Simulation summary

BaCaPd [#129], (100) surface plane
functional: r²SCAN
work function Φ: 2.46 eV

SrCaPt [#216], (110) surface plane
functional: PBE
work function Φ: 2.71 eV

marcasite-type RuSb$_2$, (110) surface plane
functional: PBE
work function Φ: 4.19 eV

YbPtZn [Pnma], (101) surface
functional: r²SCAN
work function Φ: 3.91 eV

CsHf3SnSb4 [P6/mmm], (0001) surface
functional: r²SCAN+rVV10
work function Φ: 3.40 eV

La3Mg [Pm-3m], (221) surface
functional: PBE
work function Φ: 2.95 eV

BaRh [#194], (10$\bar{1}$0) surface plane
functional: PBE
work function Φ: 1.94 eV

CaCuP [#194], (10$\bar{1}$2) surface plane
functional: r²SCAN+rVV10
work function Φ: 3.23 eV

BaCu2 [P6/mmm], (0001) surface
functional: PBE
work function Φ: 1.91 eV

AlB2-type BaGa2 [P6/mmm], (10-12) surface
functional: PBE
work function Φ: 2.52 eV

BaSrPt [#216], (110) surface plane
functional: r²SCAN+rVV10
work function Φ: 2.46 eV

PrAg₂Ge₂(001) slab [I4/mmm]
functional: r²SCAN
work function Φ: 3.82 eV